At the DFT (PBEsol) level, tetragonal Zn2PdNi [P4/mmm, No. 123] shows a frequency of the lowest Γ-point optical mode (negative values denote imaginary frequencies) of 118.8 cm^-1. According to r2SCAN meta-GGA, tetragonal LaZr2Ir2 [I4/mmm, No. 139] (at p = 3 GPa) has a frequency of the lowest Γ-point optical mode (negative values denote imaginary frequencies) of 78.59 cm^-1. According to r²SCAN+D3(BJ), monoclinic HfTeSe [C2/m, No. 12] (+0.75% equibiaxial strain in (100)) has a frequency of the lowest Γ-point optical mode (negative values denote imaginary frequencies) of 55.92 cm^-1. According to r2SCAN meta-GGA, In4Ga3P3As4 [R3m] (+3% uniaxial strain along [0001], other dimensions held) has a frequency of the lowest Γ-point optical mode (negative values denote imaginary frequencies) of 30.91 cm^-1.